First-principles data

When a substrate-free Hf0.5Zr0.5O2 film 5 cation layers thick, cut parallel to the (001) plane of the non-polar Pbcn crystal (indexed on a 5.0 × 5.7 × 5.2 Å cell, Hf and Zr in alternate planes, bare) is calculated with one-shot HSE06 on r²SCAN+rVV10 orbitals and geometries (remark: not checked against measurements; the k-mesh can miss a band edge), the electron affinity (from the bulk band edge, mean of both faces) is 1.92 eV.

We ran HSE06 on r²SCAN+rVV10 geometries on an unsupported 8-cation-layer HfO2 (110) slab cleaved from the monoclinic P21/c phase (at +1.5% biaxial strain, bare) (remark: not checked against measurements; the k-mesh can miss a band edge) and found that its electron affinity (from the bulk band edge, mean of both faces) is 1.19 eV.

When an unsupported 8-cation-layer (110) slab cleaved from ferroelectric o-ZrO2 (Pca21) (polar axis c, with 4 H2O taken up on each face per 37 Å² cell) is calculated with r²SCAN+rVV10 (remark: not checked against measurements; some molecules are loosely bound and turn easily; sensitive to the arrangement of H; the k-mesh can miss a band edge), the electron affinity (from the bulk band edge, mean of both faces) is 2.42 eV.

When a free-standing (110) film of 5 cation layers cut from cubic (fluorite, Fm-3m) CeO2 (bare) is calculated with one-shot HSE06 on r²SCAN+rVV10 orbitals and geometries (remark: not checked against measurements; one-shot gaps come out too wide in this compound; the k-mesh can miss a band edge), the electron affinity (mean of both faces) is 1.57 eV and the computed band gap (counting any surface states) is 4.03 eV.

When an unsupported (11-20) slab of corundum-type α-Ga2O3 (space group R-3c) containing 4 cation layers (indexed on a 5.0 × 5.0 × 13.4 Å cell, bare) is calculated with r²SCAN+rVV10 (remark: not checked against measurements; it may have no barrier to the lower form; only metastable; the k-mesh can miss a band edge), the electron affinity (from the bulk band edge, face with the higher vacuum level) is 5.16 eV and the electron affinity (from the bulk band edge, face with the lower vacuum level) is 4.87 eV.

We ran one-shot HSE06 on r²SCAN+rVV10 orbitals and geometries on a free-standing wurtzite (P6_3mc) ZnO(11-20) slab with 11 cation layers (bare) (remark: not checked against measurements; the k-mesh can miss a band edge) and found that its electron affinity (from the bulk band edge, mean of both faces) is 4.74 eV.

We ran HSE06 on r²SCAN+rVV10 geometries on a free-standing (101) film of 6 cation layers cut from rutile (P42/mnm) TiO2 (in-plane lattice relaxed, with areas as cut, bare) (remark: not checked against measurements; the k-mesh can miss a band edge) and found that its electron affinity (from the bulk band edge, mean of both faces) is 4.22 eV.

We ran r²SCAN+rVV10 on a free-standing (101)-cut membrane of rutile-structured GeO2 (P42/mnm) comprising 6 cationic layers (bare) (remark: not checked against measurements; the k-mesh can miss a band edge) and found that its electron affinity (from the bulk band edge, mean of both faces) is 5.29 eV.

We ran r²SCAN+rVV10 on an unsupported (01-12) slab of corundum-type α-Al2O3 (space group R-3c) containing 8 cation layers (indexed on a 4.8 × 4.8 × 13.0 Å cell, at +2% biaxial strain, bare) (remark: not checked against measurements; the k-mesh can miss a band edge) and found that its electron affinity (from the bulk band edge, mean of both faces) is 0.41 eV.

We ran r²SCAN+rVV10 on a free-standing (100) film of 6 cation layers cut from body-centred tetragonal (P42/mnm) GaN (indexed on a 5.5 × 5.5 × 3.2 Å cell, 2×1 cell, with 2 H2O taken up on each face per 35 Å² cell) (remark: not checked against measurements; sensitive to the arrangement of H; the k-mesh can miss a band edge) and found that its electron affinity (from the bulk band edge, mean of both faces) is 2.35 eV.